Computed values

| formula | space group | method | average Ta-site bond length (6 nearest neighbors) [angstrom] |
|---|---|---|---|
| O8P2SrTa | C2/m | r²SCAN | 2.037 |